DFT results

Crystal	Space group	Method	Result
ordered In$_{0.2}$Al$_{0.8}$N (310) surface	Cmc2$_1$	r²SCAN+rVV10	surface energy σ 2.37 J/m2
Ag$_3$AuIn$_2$Ga$_2$Te$_8$	P2	r²SCAN+rVV10	mean atomic volume 31.6 A^3/atom